DFT-r2SCAN run on TiCuSn in P63mc, Mössbauer hyperfine parameters of 119Sn finished: Sn Mössbauer isomer shift with respect to CaSnO3 or SnO2 = 1.53 mm/s, nuclear quadrupole splitting of Sn = -0.71 mm/s, V_zz at the Sn nucleus = 8.51 ×10²¹ V/m², η_Q(Sn) = 0.02
DFT-r2SCAN run on CaNiRhAs2 in P4/nmm finished: C11 = 158 GPa, C12 = 96.3 GPa, C13 = 98.8 GPa, C33 = 190 GPa, C44 = 52.2 GPa, C66 = 52.5 GPa
DFT-r2SCAN run on TlPHS3 in C2/m finished: volume per atom = 22.4 Å³ per atom
DFT-r2SCAN run on GdPdIn in P-62m finished: first-neighbor distance r(Pd–In) = 2.77 Å, first-neighbor distance r(Gd–Pd) = 3.04 Å
DFT-r2SCAN run on YMg14Nb in Amm2 finished: PDOS(E_F) of yttrium 4d orbitals per eV per atom of Y = 1.27, PDOS(E_F) of niobium 4d orbitals per eV per atom of Nb = 1.03
r2SCAN+rVV10 run on ZnScTe in R-3m finished: ratio of absorption cross-section to particle volume for a small sphere suspended in water at wavelengths of 400 to 700 nm = 11 μm²/μm³, ratio of absorption cross-section to particle volume for a small sphere suspended in water at wavelengths of 700 to 1350 nm = 5.1 μm²/μm³
DFT-r2SCAN run on La2Rh3ZnSb4 in P-4m2 finished: first-neighbor distance r(Rh–Sb) = 2.60 Å, first-neighbor distance r(Zn–Sb) = 2.70 Å, first-neighbor distance r(La–Sb) = 3.46 Å
DFT-r2SCAN run on LaPtIn6 in P4/mmm finished: formation enthalpy = -0.49 eV per atom
r2SCAN+rVV10 shifted to the HSE06 gap run on RbCuCdS2 in Cmme finished: static refractive index n(0) = 2.16, ε_∞ = 4.67, index of refraction n for 589 nm light = 2.26, zero-frequency electronic birefringence Δn(0) = 0.023, Δn at 589 nm = 0.035, ν_d = 16
DFT-r2SCAN run on MgNiSi2 in P21/m finished: position of the reflectivity dip = 610 nm, reflectance at the dip = 43 %
r2SCAN+rVV10 shifted to the HSE06 gap run on C14H10S5 in P-1 finished: static refractive index n(0) = 1.98, ε_∞ = 3.93, index of refraction n for 589 nm light = 2.06, zero-frequency electronic birefringence Δn(0) = 0.499, Δn at 589 nm = 0.576, ν_d = 15
DFT-r2SCAN run on VMn11Ga2Al2 in R-3m finished: average Bader charge of V = 0.56 e, average Bader charge of Mn = 0.03 e, average Bader charge of Ga = -0.65 e, average Bader charge of Al = 0.23 e
r2SCAN+rVV10 run on C14H16FeN2O6 in P21/c finished: formation enthalpy = -0.41 eV per atom
r2SCAN shifted to the HSE06 gap run on Ba2(OH)2IBr in P3m1 finished: ordinary refractive index at 589 nm = 1.79, refractive index along the c axis at 589 nm = 1.82
r2SCAN+U run on CdNp2F11 in Ibam finished: occupation n_4d per Cd atom = 9.9, occupied Cd 4d band center relative to the Fermi level = -6.86 eV, occupation n_6d per Np atom = 1.2, occupied Np 6d band center relative to the Fermi level = -4.96 eV, occupation n_5f per Np atom = 3.4, occupied Np 5f band center relative to the Fermi level = -2.07 eV
DFT-r2SCAN run on Ba3Rh2Zn4 in C2/m finished: reflectivity (450 nm) = 55 %, reflectivity (550 nm) = 56 %, reflectivity (633 nm) = 55 %, reflectivity (650 nm) = 55 %
DFT-r2SCAN run on Mg2PtZn6 in P-3m1 finished: (ρλ)_max (worst transport axis) = 14.3 ×10⁻¹⁶ Ω m²
DFT-r2SCAN run on K(H2SO4)(HSO4) in P21/c finished: ΔE(VB1–VB2) = 0.00 eV
r2SCAN+rVV10 shifted to the HSE06 gap run on Cs5OCl2F in Cmc21 finished: n_a(589 nm) = 1.71, b-axis refractive index at 589 nm = 1.73, refractive index along the c axis at 589 nm = 1.70
r2SCAN+rVV10 shifted to the HSE06 gap run on Sc2H2BrCl3 in P3m1 finished: ordinary refractive index at 589 nm = 2.29, refractive index along the c axis at 589 nm = 2.10
r2SCAN+U run on SrNiF6 in R-3 finished: valence-band hole effective mass within the ab plane = 9.7 m_0, hole effective mass along c = 4.6 m_0
DFT-r2SCAN run on Rh2Pt6Sn in P42/mnm finished: occupation n_5p per Sn atom = 2.6, occupied Sn 5p band center relative to the Fermi level = -5.08 eV
DFT-r2SCAN run on Mo4Ga20Te in I4/m finished: DOS at E_F with SOC = 0.30 per eV per atom
DFT-r2SCAN run on Cs3Tl(SeO3)2 in P-3m1 finished: valence-band hole effective mass within the ab plane = 0.75 m_0, hole effective mass along c = 1.2 m_0